Calculated properties

We ran rev-vdW-DF2 on monoclinic MgGeO₂ in C2/m (P = 20 GPa) and found that its unit-cell parameter a is 4.142 Å, its b-axis lattice constant is 4.075 Å, its c-axis lattice parameter is 9.684 Å, its mass density is 5.254 g/cc, its mean NN distance is 1.990 Å and its shortest Mg–neighbor distance in the first coordination shell is 2.038 Å.
When orthorhombic TaNbO₅ in Pmm2 is calculated with DFT (PBEsol), the unit-cell parameter a is 3.832 Å, the b-axis lattice constant is 12.96 Å, the c-axis lattice parameter is 3.902 Å, the mass density is 6.066 g/cc, the mean NN distance is 1.887 Å and the shortest Nb–neighbor distance in the first coordination shell is 1.799 Å.